Calculated properties

- titanium (Ti) [P63/mmc], free-standing (0001) slab, 1.86 nm thick,, 8-layer slab at 300 K, current in the [1-100] direction: RPBE on rescaled r²SCAN geometries (remark: not checked against measurements; functionals differ widely on its moments) ballistic conductance per width G/W at -0.2 eV relative to the Fermi level 14.3 G₀/nm, ballistic conductance per width G/W at -0.1 eV relative to the Fermi level 13.0 G₀/nm, ballistic conductance per width G/W at +0.1 eV relative to the Fermi level 18.4 G₀/nm, ballistic conductance per width G/W at +0.2 eV relative to the Fermi level 23.7 G₀/nm
- OsAl [Pm-3m], free-standing (111) slab, 0.78 nm thick,, 9 atomic layers thick, Al-terminated top and bottom, current in the [10-1] direction at 300 K: PBEsol + non-self-consistent spin-orbit coupling on rescaled r²SCAN geometries (remark: not checked against measurements) ballistic conductance divided by width (G_b/W) 7.46 G₀/nm, ballistic conductance per unit area 0.743 ×10¹⁵ S/m², (G_bal/A)/(G_bal/A)_bulk 0.594, relative conductivity σ/σ_bulk (constant-τ approximation, same τ for both) 0.293
- Ru2Si [Pnma], free-standing (100) slab, 0.7 nm thick,, 16 atomic layers thick, terminated on each side by Ru 0.18 Å above the next Si plane before relaxation, current in the [010] direction at 300 K: r²SCAN (remark: not checked against measurements; magnetic here, unlike the bulk, perhaps spuriously; functionals differ widely on its moments) ballistic conductance per width G/W at -0.2 eV relative to the Fermi level 7.37 G₀/nm, ballistic conductance per width G/W at -0.1 eV relative to the Fermi level 6.95 G₀/nm, ballistic conductance per width G/W at +0.1 eV relative to the Fermi level 6.91 G₀/nm, ballistic conductance per width G/W at +0.2 eV relative to the Fermi level 6.09 G₀/nm
- HfSi2 [Cmcm], free-standing 0.47 nm thick (110) film, 8 atomic layers, both faces Si-terminated and cut 0.38 Å above the next Si layer, 300 K, current along [1-10]: r²SCAN (remark: not checked against measurements) ballistic conductance divided by width (G_b/W) 1.80 G₀/nm, ballistic conductance per unit area 0.294 ×10¹⁵ S/m², (G_bal/A)/(G_bal/A)_bulk 1.21, relative conductivity σ/σ_bulk (constant-τ approximation, same τ for both) 0.992